Calculated properties

| Formula | Case | Theory | Remark | Strain-induced shift in formation energy for the lowest-energy defect orientation, uniaxial stress along [100], +1% strain, q = +2, EF = E_VBM [meV] |
|---|---|---|---|---|
| rhombohedral lanthanum aluminate | N–vacancy complex (NO–VLa), ground-state configuration in each charge state | HSE06 | rough, as the host's stress is far from linear; it may have changed its form; not checked against measurements | -32 |